- bare Cu2O(111), surface O atom (bonded to 3 Cu, and to Ga of the adsorbate; 0.4 Å below the adsorbate-free surface's top heavy atom) beside reacted GaEt3 (split into C4H10Ga (on O) and C2H5CuO (with CuO from the slab, with no bond to the surface)), coverage 0.81 per nm²: r2SCAN ΔSCF on r2SCAN+rVV10 geometries (remark: its lab check passed, but had no case like this; another termination may be more stable; the surface is metastable, as it has a lower form; includes a rearrangement of the slab; other products may be lower) binding energy E_b of the oxygen 1s level with respect to the vacuum level of the surface without adsorbates (calibrated to one measured line) 535.89 eV, O 1s binding energy shift relative to the substrate peak 0.16 eV, initial-state term of ΔE_B(O 1s) relative to the substrate line -0.10 eV, ΔBE_final(O 1s) vs. substrate peak 0.26 eV
- bare Au(111), ordered monolayer of C6H6O (R-OH → RO* + ½ H2, R = phenyl), 3.43 molecules per nm², 1 per cell: r2SCAN+rVV10 on rev-vdW-DF2 geometries (remark: this kind of calculation missed its lab check; such changes were mostly too negative; without the herringbone reconstruction) work function change upon coating -0.34 eV